| Crystal | Space group | Theory | Lowest direct band-to-band transition energy minus band gap in DD-r2SCANH [eV] |
|---|---|---|---|
| Ga5O6N | C2/m | DD-r2SCANH with spin-orbit coupling | 0.00 |